Simulation summary

Compound, System, Theory, Remark, Result
interstitial H in amorphous In-Ga-Zn-O with an In:Ga:Zn atomic ratio of 4:1:1, mean over O sites bonded to 2 In + 1 Ga, r2SCAN, a learned potential made the glass; not checked against measurements, "ΔE relative to the O-site average, q = +1 -0.10 eV"
surface reaction EtCpH(ads) → EtCp(ads) + H(ads) on Co(0001), EtCpH: 1-ethylcyclopentadiene, r2SCAN+rVV10//rev-vdW-DF2, the same calculation in rev-vdW-DF2 missed its lab check, activation barrier relative to the adsorbed reactant 0.35 eV; apparent activation energy relative to the gas-phase reactant -1.58 eV